With HSE12, we obtain for AuPd$_{2}$CuSn$_{2}$ (space group P3m1, trigonal) (-0.5% [1$\bar{1}$00] uniaxial strain) an electronic density of states near the Fermi level (within about 0.2 eV) of 0.229 states/eV per atom, a strain-induced change in total energy of 0.194 meV atom⁻¹ and a σ (uniaxial, tension positive) of -0.486 GPa. With r2SCAN, we obtain for Zn$_{3}$Sb$_{2}$ (space group R$\bar{3}$c, rhombohedral) an electronic density of states near the Fermi level (within about 0.2 eV) of 0.064 states/eV per atom and a total-energy difference E − E_C2/m of 79.18 meV atom⁻¹.